DFT results

DD-PBE0 on HSE06 geometries run on 4H-SiC (P63mc), Be on Si's site next to S on C's site, 4H polytype, charge +1, spin 1/2, on the hexagonal site of Si and the quasi-cubic site of C, about C1 symmetry, nucleus: Si with 4 C at 1.87 to 1.89 Å, 1.87 Å from the atom with the most spin, the lower in isotropic coupling's size of 2 such (remark: the isotropic part lacks core polarization) finished: ²⁹Si Fermi contact term = 20.4 MHz, silicon-29 dipolar hyperfine coupling constant (A∥ − A_iso)/2 = 0.45 MHz
DD-PBE0 on HSE06 geometries run on diamond cubic Si (Fd-3m), Sb_Si–Pt_Si center, charge 0, spin 1/2, about Cs symmetry, nucleus: Si with 1 Pt at 2.33 Å and 3 Si at 2.33 to 2.36 Å, 2.33 Å from the atom with the most spin (remark: the isotropic part lacks core polarization) finished: ²⁹Si Fermi contact term = -99.5 MHz, silicon-29 dipolar hyperfine coupling constant (A∥ − A_iso)/2 = -22.9 MHz